Calculated properties

wurtzite AlN (P63mc), Hf on Al's site next to a vacancy of N, charge -1, spin 1/2, about C1 symmetry, nucleus: Al with 4 N at 1.87 to 1.90 Å, 5.28 Å from the atom with the most spin by HSE06 (remark: the isotropic part lacks core polarization) -> a$_{iso}$(²⁷Al) 26.9 MHz, axial part b of the aluminum-27 hyperfine interaction (A∥ = A$_{iso}$ + 2b) 1.93 MHz
amorphous In-Zn oxide (In:Zn = 5:1), O atom (bonded to 3 In and 1 Zn at 2.04 to 2.28 Å), defect-free, quenched sample 7 by HSE06 on r2SCAN geometries (remark: such values missed their lab check; a learned potential made the glass; the sign means little, as η is near 1) -> ¹⁷O NMR quadrupolar coupling parameter C_Q -3.56 MHz
Ge(111), with one H on each top Ge atom, etch step (*Ge)3Ge(OCH3) + H2O(g) → (*Ge)2Ge(OCH3)(OH) + *GeH (H2O breaking the Ge-Ge back bond), 1.25 nm² cell by r2SCAN+rVV10 -> transition-state shift in the cell's outward dipole moment, referenced to the surface before the step 0.18 e Å, Hirshfeld atomic charge q(O) of the reacting atom at the TS -0.20 e, Hirshfeld atomic charge q(H) of the reacting atom at the TS 0.01 e, out-of-plane dipole change per cell with the reaction products still adsorbed (relative to the surface before reaction, positive outwards) 0.15 e Å
gas-phase dissociative electron attachment e⁻ + WOCl4(thf) → WCl4(thf)⁻ + O, thf: tetrahydrofuran by r2SCAN-D4//ωB97X-D3(BJ) (remark: not checked against measurements) -> thermochemical threshold at 0 K 4.56 eV
non-crystalline InGaZnO$_4$ formed by cooling at 3 kelvin per picosecond, Zn atom (neighbours O at 1.91, 1.97 and 2.05 Å; H at 1.87 Å; nearest metal Zn at 3.12 Å; 1.87 Å from the defect) at an O vacancy holding one H (charge +1; as H on metal; the missing O was bonded to 2 In and 2 Zn; nearest metals Zn at 1.9 Å, In at 2.0 Å, Zn at 2.3 Å, In at 2.4 Å and Ga at 3.4 Å) by LAK on r2SCAN geometries (remark: such values missed their lab check; a learned potential made the glass) -> C_Q (e²qQ/h) of ⁶⁷Zn -26.0 MHz, η (EFG) 0.41
bare Mo(110) surface, band of the O-C stretch of CH bonded to two C and O (mixed with the C-C stretch of CH3 bonded to C; one mode per cell) at the reacting site after the step AlMe2(OiPr) → AlMe(OiPr)* + Me*, computational cell 1.1 nm² in area by r2SCAN+rVV10 (remark: the product may have lower forms) -> mean length of the bonds involved in the stretch 1.462 angstrom, Cartesian harmonic force constant k coupling the two atoms along their bond 10.6 eV/Å², fraction of the band's vibrational character from the assigned motion 46 %
(10$\bar{1}$0) face of α-quartz SiO$_2$ carrying 7.6 vicinal silanol groups per nm², etch step (*O)3SiF + HF(g) + NH3(g) → (*O)2SiF2 + *OH + NH3(g) (HF breaking the Si-O back bond, with NH3 as the proton's relay), simulation box with 1.31 nm² in-plane area by RPBE//r2SCAN+rVV10 (remark: r2SCAN+rVV10 missed its lab check on barriers; a higher saddle may lie on the way; a proton is already shared or passed in the adsorbed state; the reference surface relaxed to a lower form) -> forward barrier from the adsorbed state 2.18 eV
reaction Si2H6* → 2 SiH3* on Ru(10-15) precovered with 2.4 Me-amd per nm², 1.69 nm² cell, Me-amd: N,N'-dimethylacetamidinate by harmonic transition-state theory on rev-vdW-DF2 (remark: this method missed its lab check on clean surfaces' barriers; an adsorbed state may be short-lived; the barrier may be far too high, as the path may not begin at the reactant's lowest pose; only an estimate, as no saddle converged) -> log10 of the reverse rate constant in s⁻¹ at 300 °C, per site at unit coverages 1.1
monoclinic hafnia (P2$_1$/c, monoclinic), Ba–F defect pair ($\mathrm{Ba_{Hf}}$–$\mathrm{F_{O}}$), on O bonded to 3 Hf at 2.08 Å on average, magnetization 0 μB per cell at charge +1 and 1 μB per cell at charge 0 by r2SCAN (remark: one charge is never the lowest (negative U); the carrier changes its orbital on the way; the host also self-traps holes; from an extrapolated curve; such barriers missed their lab check, and real ones can be far lower) -> ΔE$_b$ for hole capture, q = 0 (classical, from potential energy curves along the configuration coordinate) 0.64 eV, non-radiative hole-capture barrier by Marcus theory, starting from charge state 0 0.73 eV
the reaction Al(CH3)* + H* → Al* + CH4* on Al/Cu-terminated θ-CuAl2(101) by harmonic transition-state theory on RPBE//rev-vdW-DF2 -> log₁₀(k$_1$/s⁻¹), forward step, per site with θ = 1 for each adsorbed reactant, T = 200 °C -4.8, log₁₀(k$_1$/s⁻¹), forward step, per site with θ = 1 for each adsorbed reactant, T = 300 °C -1.7, log₁₀(k$_1$/s⁻¹), forward step, per site with θ = 1 for each adsorbed reactant, T = 400 °C 0.5, log10 of the reverse rate constant in s⁻¹ at 300 °C, per site at unit coverages -3.9
bare tetragonal SrTiO3(001), TiO2-ended, ordered monolayer of the alcohol C10H5F17O (R-OH → RO* + H*, R = 1H,1H,2H,2H-perfluorodecyl, H* on a surface anion), molecules packed at 2.2 per nm², 2 to a cell by BEEF-vdW on rev-vdW-DF2 geometries (remark: not checked against measurements) -> SAM formation energy per molecule vs the unfunctionalized surface and gas-phase precursor (negative if exothermic) -1.98 eV
thermal ALD of CuAl on Al/Cu-terminated η2-CuAl(001) (axes b < c < a) from Cu(hfac)(vtms), then Al(CH3)3, doses: 10 Pa for 2 s then 100 Pa for 10 s, with 5 s purges, hfac: hexafluoroacetylacetonate, vtms: vinyltrimethylsilane, SiC5H12 by a mean-field microkinetic model on rev-vdW-DF2 (worse than guessing on published processes) (remark: this model missed its lab check; the precursor already loosens a ligand as it lands; the model has no sink for the precursor's carbon, so any that stays limits growth; saturation is unsure, as dense layers rebuild the surface; no growth of CuAl, with solid Al2O3 favoured; that may be false, as this functional puts deposition too far uphill; not yet steady) -> net growth per cycle of aluminum at a deposition temperature of 300 °C 0.024 atoms/nm², net growth per cycle of copper at a deposition temperature of 300 °C 0.00 atoms/nm²
aqueous oxidation of the Si-Sb bond of SiH2(OH)-SbH2 (a cluster model of antimony-doped silicon) by H2O2 with HCl, 3 additional explicit waters, 1 M preassociated etchant, alternative (not the lowest) path, multistep oxidation by ωB97M-V/C-PCM//B3LYP-D4 (remark: this method missed its lab check; rough, as a constrained structure stands in for a saddle; probably too high, as this functional overestimates saddles with a long O-O bond) -> largest free energy barrier at 25 °C measured from the reactants or any preceding minimum 98.4 kJ/mol
β-Ga2O3 (C2/m), Be on Ga's site next to Si on Ga's site, charge 0, at a 4-fold site of Ga, C1 symmetry, local vibrational mode: the 2nd highest of 4 by r2SCAN (remark: its lab check passed, but had no case like this) -> isotopic shift Δν in the harmonic approximation (³⁰Si relative to ²⁸Si at the Si atom of the defect) -9.8 1/cm, harmonic wavenumber shift Δν for ¹⁸O-for-¹⁶O substitution at one oxygen atom 1.65 Å from the defect's silicon -15.1 1/cm
amorphous In-Ga-Zn oxide (In:Ga:Zn = 4:1:1), O atom (bonded to 3 In; 3.79 Å from the defect) at an O vacancy holding one H (charge +1; as H on metal; the missing O was bonded to 3 In; nearest metals In at 2.1 Å, In at 2.2 Å, In at 2.9 Å, In at 3.7 Å and In at 3.7 Å) by r2SCAN (remark: such values missed their lab check; a learned potential made the glass) -> ¹⁷O NMR quadrupolar coupling parameter C_Q 5.44 MHz, η (EFG) 0.31
polar orthorhombic Hf$_{0.25}$Zr$_{0.75}$O$_2$ (space group 29) with a cation-site Ti fraction of 6.25%, stress-free boundary conditions, one quasirandom Zr$_{23}$Hf$_7$Ti$_2$O$_{64}$ simulation cell, whole-cell polarization switching that swaps polar and spacer layers by r2SCAN+rVV10 (remark: another path to the same state is lower) -> transition-state cell volume normalized per cation site 35.71 Å3, calculated energy gap (at the transition state) 3.9 eV